First-principles data

At the HSE06 (partly with r2SCAN force constants) + T-matrix and Boltzmann transport level, Be on C's site in 3C-SiC (F-43m) (charge +4, Be relaxed off the site, like an interstitial beside a vacancy, no free-carrier scattering, 1e20 defects/cm³) (remark: the same calculation in r2SCAN missed its lab check on dopants that give free carriers; may not be converged in the phonon mesh; from a small supercell, whose images affect the defect strongly) shows a lattice thermal conductivity at 300 K (with only the defect's mass change) of 537 W/(m K).